DFT results

At the DFT-r2SCAN level, LiPdTiTl [F-43m, No. 216] shows a density of 9.344 g/cm³, a mean distance to the nearest neighbour of 2.763 Å, a lattice constant a of 6.382 Å and a mean distance from the Tl site to its 8 nearest neighbours of 2.763 Å.

According to DFT-r2SCAN, Zn6SSe5 [P3m1] (remark: without LO-TO splitting) has a highest zone-center phonon of 320 cm-1.

At the DFT-PBEsol level, spinel MgV2O4 [Fd-3m] (+0.8% uniaxial strain along [001]) (remark: not the ground state) shows a lowest optical phonon at the zone centre (negative if imaginary) of -70.32 cm⁻¹.

According to AM05, BCaNi3 [P4mm, No. 99] has a density of states within about 0.2 eV of the Fermi level of 0.499 states/eV per atom.

At the DFT (LDA) level, barium tritelluride [C2/m, No. 12] shows a lowest optical phonon at the zone centre (negative if imaginary) of 37.56 cm⁻¹.

At the QSGW level, BiCa2O6Sb [R3, No. 146] shows a calculated band gap of 4.8 eV.

According to MACE-MPA-0 (machine-learned potential), AgGaZn5 [P4/mmm, No. 123] has a formation energy of 0.0 eV/atom.

At the DFT-PBEsol level, NiCuAg3 [Cm] (at 16 GPa) shows a volume of 13 Å³/atom.

At the DFT-PBEsol level, ScSbGa2O6 [Pcc2] shows a formation energy of -2.1 eV/atom.

At the DFT-r2SCAN level, HfRu3Sc2 [P4/mmm, No. 123] shows a density of states within about 0.2 eV of the Fermi level of 0.546 states/eV per atom, a Drude plasma energy (mean over directions) of 6.516 eV, a Drude plasma energy (in the basal plane) of 6.570 eV, a Drude plasma energy (along c) of 6.408 eV, a resistivity times mean free path, ρλ (mean over directions) of 8.780 10⁻¹⁶ Ω m² and a resistivity times mean free path, ρλ (in the basal plane) of 8.699 10⁻¹⁶ Ω m².

At the DFT-HSE06 level, CoGaLa2O6 [R-3, No. 148] (remark: without LO-TO splitting) shows a highest zone-center phonon of 745 cm-1.

According to DFT-PBEsol, CuMgSe2 [Cm, No. 8] has a lowest optical phonon at the zone centre (negative if imaginary) of 44.57 cm⁻¹.

At the AM05+U level, Ba2IrZnO6 [Fm-3m] (at 12 GPa) (remark: not the ground state) shows a density of states within about 0.2 eV of the Fermi level of 0.600 states/eV per atom, a spin polarisation near the Fermi level of 17.07 % and a largest spin moment on one atom of 0.864 μB.

At the rVV10 level, Fe4Pd5 [I4/mmm, No. 139] shows a magnetic moment of 1.4 μB/atom.

At the MACE-MPA-0+D3(BJ) (machine-learned potential) level, O1-nickel dioxide [P-3m1, No. 164] (+3.6% shear strain between [1-100] and [0001]) (remark: doubtful: it relaxed to a cell whose proportions differ from the given one's by over 8%) shows an energy relative to the unstrained cell of 2.265 meV/atom and a shear stress of 1.591 GPa.

At the optB88-vdW level, SiTa [Immm, No. 71] shows a calculated band gap of 0.0 eV.